With r2SCAN, we obtain for an O atom (bonded to 2 In, 1 Ga and 1 Zn; 3.89 Å from the defect) at an O vacancy (charge 0; the missing O was bonded to 1 In and 3 Zn; nearest metals In at 1.6 Å, Zn at 1.8 Å, Zn at 2.2 Å, Zn at 2.6 Å and In at 3.2 Å) in glassy InGaZnO4 (remark: not checked against measurements; a learned potential made the glass; with the core hole its sign may differ) an initial-state ΔBE(O 1s) vs. the O mean in the defect-free film of 0.36 eV and an initial-state O 1s core-level shift (CLS) from the same atom's binding energy in the pristine structure of 0.15 eV.